When TiMoS3Se (R3m) is calculated with r2SCAN+D3(BJ), the incompressibility is 52 GPa.
We ran r²SCAN on AsSeU (I4/mmm) and found that its incompressibility is 84 GPa. When AsSeU (P4/nmm) is measured, the bulk modulus is 99 GPa.
When Li2LuNaP2 (P-3m1) is calculated with MACE-MPA-0 (machine-learned potential), the incompressibility is 55 GPa.
We ran PET-OMat-S (machine-learned potential) on CaLaPd2As2 (P-3m1) and found that its incompressibility is 75 GPa.
We ran r²SCAN on FeO (I4/mmm) (remark: not the ground state) and found that its incompressibility is 188 GPa. Measurements on FeO (Fm-3m) find a bulk modulus of 155 GPa (298 K).
When Ca2Ni6SnC (R-3m) is calculated with MACE-MPA-0 (machine-learned potential), the incompressibility is 94 GPa.
We ran GGA-PBEsol on GaAl2Sb3 (P3m1) and found that its incompressibility is 54 GPa.
We ran SevenNet-0 (machine-learned potential) on ordered In0.625Ga0.375Sb (C2/m) and found that its incompressibility is 46 GPa.
When BiScTe (P4/nmm) is calculated with r²SCAN, the incompressibility is 62 GPa.
When InPb2 (I4/mmm) is calculated with r²SCAN, the incompressibility is 42 GPa.
We ran PET-MAD-S 1.6 (machine-learned potential) on PdPtB (Fdd2) and found that its incompressibility is 179 GPa.
When MnFeGe2 (P4/mmm) is calculated with PET-OMat-S (machine-learned potential), the incompressibility is 177 GPa.